With TASK, we obtain for N_O near the a-SiO2/a-InGaZnO4 interface (layer: amorphous InGaZnO4, distance from interface 1: 6.5 Å, bonded atoms: 1 Ga + 1 In + 1 Zn) (remark: one site in one model; the glass itself may hold the carrier; includes a wider rearrangement of the stack; a lower state of another sort isn't counted; not converged with the cell's size; an unsure charge correction; the same calculation in HSE06 missed its lab check) an ε(+5/+4) − E_VBM, a-InGaZnO4 of 0.99 eV.